optB88-vdW//r2SCAN+rVV10 gives the reaction Ru(EtCp)2 → C14H17Ru* + H* (by C-H scission; Ru(EtCp)2 = bis(ethylcyclopentadienyl)ruthenium) on bare tungsten(110) (1.13 nm² supercell) (remark: not checked against measurements) a ΔE, separated reactants → adsorbed products of -4.04 eV.
rev-vdW-DF2 gives the CH3CH2C(O)CHCHCHCH + O → CH3CHC(O)CHCHCHCH + OH reaction with all species adsorbed on Ir(111) (remark: not checked against measurements) a reaction energy for separately adsorbed reactants and products of -0.17 eV.
r2SCAN+rVV10 predicts that the reaction Si-O + HCl → Si-Cl + H-O of one molecule with one Si-O bond in phosphosilicate glass with one P to eight Si (modelled as Si32P4O74) (at one 1.61 Å bond picked as typical, with the attacked Si bonded to 4 O, and the leaving O to 2 Si at an angle of 158° to the bond) (remark: this method missed its lab check on reaction energies; the glass is a bond-switching model) has an overall reaction energy from the free gas molecule and guest-free glass to the product (negative if downhill) of 0.48 eV.
ωB97M-V//r2SCAN+rVV10 gives the reaction SiMe2(C2H4CF3)(NMe2) → SiMe2(C2H4CF3)* + NMe2* (SiMe2(C2H4CF3)(NMe2) = (dimethylamino)dimethyl(3,3,3-trifluoropropyl)silane) on amorphous Al2O3 with 7.2 OH per nm² (1.11 nm² cell) (remark: not checked against measurements; one patch of a glass that a learned potential made; other bonds change too; the slab has a lower form) a ΔE, separated reactants → adsorbed products of -0.10 eV.